Crystal, System, Functional, Remark, Result
clean (111) surface of cubic bixbyite In₂O₃ following hydrogen adsorption to a coverage of 6.8 atoms/nm², cell area 1.78 nm², r2SCAN+rVV10, "a rebuilt layer, which a real surface needn't reach; electrons probably enter the slab's conduction band, so it's sensitive to the cell and method", mean Bader charge before the modification (lifted surface O bonded to 1 H of the added atoms) -1.28 e; mean Bader charge after the modification (lifted surface O bonded to 1 H of the added atoms) -1.25 e
Si(111)-H surface with 3.5 nm⁻² of additional adsorbed H on top of one H per top Si atom, "removal of one surface atom as SiH2(g), cell area 1.15 nm²", HSE06//r2SCAN+rVV10, "not checked against measurements; a rebuilt layer, which a real surface needn't reach; an upper bound", "removal energy (at the easiest site found, with any ligands taken from the surface) 2.74 eV"